{"compound": "SrZnBiSb", "space_group": "I4/mmm", "method": "r2SCAN+rVV10", "shortest Zn–Sb distance [Å]": 2.77, "smallest bismuth–bismuth separation d_min [Å]": 3.17, "shortest Sr–Sb distance [Å]": 3.43}
{"compound": "Cs3PdF6", "space_group": "P4/mnc", "method": "r²SCAN", "shortest Pd–F distance [Å]": 1.96, "shortest Cs–F distance [Å]": 2.86}
{"compound": "La4ON3", "space_group": "Pm-3m", "method": "r²SCAN", "shortest La–N distance [Å]": 2.63, "shortest La–O distance [Å]": 2.63}
{"compound": "K6Hg2O", "space_group": "Fm-3m", "method": "r²SCAN", "shortest K–O distance [Å]": 2.57, "shortest K–Hg distance [Å]": 3.97}
{"compound": "Zr4IrPt", "space_group": "P4/mcc", "method": "r²SCAN", "smallest platinum–platinum separation d_min [Å]": 2.80, "shortest Zr–Ir distance [Å]": 2.80}
{"compound": "Zr2TiS6", "space_group": "C2/m", "method": "r2SCAN+rVV10", "shortest Ti–S distance [Å]": 2.43, "shortest Zr–S distance [Å]": 2.54}
{"compound": "BaPb2Se3", "space_group": "Immm", "method": "r2SCAN+rVV10", "shortest Pb–Se distance [Å]": 3.06, "shortest Ba–Se distance [Å]": 3.16}
{"compound": "SrPtCuGe2", "space_group": "I-4m2", "method": "r²SCAN", "shortest Cu–Ge distance [Å]": 2.50, "shortest Pt–Ge distance [Å]": 2.50, "shortest Sr–Ge distance [Å]": 3.33}
{"compound": "SrMn(AsO4)2", "space_group": "C2/m", "method": "r2SCAN+U", "shortest As–O distance [Å]": 1.65, "shortest Mn–O distance [Å]": 1.86, "shortest Sr–O distance [Å]": 2.57}
{"compound": "LiCaHg", "space_group": "Cmcm", "method": "r²SCAN", "shortest Li–Hg distance [Å]": 2.88, "shortest Ca–Hg distance [Å]": 3.21}
{"compound": "Gd3Te2Se2", "space_group": "C2/m", "method": "r2SCAN+rVV10", "shortest Gd–Se distance [Å]": 2.84, "shortest Gd–Te distance [Å]": 3.09}
{"compound": "Ba2PdAg3In4", "space_group": "P-4m2", "method": "r²SCAN", "shortest Ag–In distance [Å]": 2.73, "shortest Pd–In distance [Å]": 2.73, "shortest Ba–Pd distance [Å]": 3.64}